DFT results

| compound | space group | case | theory | remark | core-level Zr 3d binding-energy shift (relative to the perfect crystal) [eV] |
|---|---|---|---|---|---|
| monoclinic zirconia | No. 14 | N_i center, charge +3, atom: Zr with 7 O at 2.00 to 2.34 Å and 1 N at 2.70 Å, 2.7 Å from the defect | PBEsol ΔSCF on r²SCAN geometries | such values missed their lab check, which had only other elements | 0.80 |